[rev-vdW-DF2//r2SCAN+rVV10] hydroxylated (101) surface of α-cristobalite SiO2, 4.9 OH nm⁻², all single silanols, reaction O-Zr(NMe2)3* + H2O → O-Zr(NMe2)2(OH)* + HNMe2 (co-reactant's ligand exchange; following O-H* + Zr(NMe2)4 → O-Zr(NMe2)3* + HNMe2; the grafted Zr is bonded to one O and one OH of the surface), lateral cell area of 1.63 nm² (remark: not checked against measurements; includes a rearrangement after desorption; other bonds change too; the starting surface has a lower form): energy of desorption of the gaseous product = 0.04 eV
[HSE06-D3(BJ)//r2SCAN+rVV10] H-terminated Si(100)-(2×1) (one H per dimer atom), etch step (*O)(*Si)(*SiH)SiF + HF(g) + H2O(g) → (*Si)(*SiH)SiF2···*OH + H2O(g) (HF adding across the Si-O back bond, with H2O as the proton's relay; O inserted in one of its back bonds), 1.18 nm² slab model (remark: not checked against measurements; a better way to the gas may need less): desorption energy E_des of the volatile product = 0.74 eV